Calculated properties

* clean rutile SnO<sub>2</sub>(110) surface, etch step *Sn + *OH + HCl(g) → *Sn-Cl + H2O(g) (HCl turning OH into H2O; once the site has reacted with 1 HCl), A<sub>cell</sub> = 1.29 nm²: r²SCAN+rVV10 (remark: sensitive to the slab's thickness) length of the newly formed Sn–Cl bond in the product 2.36 Å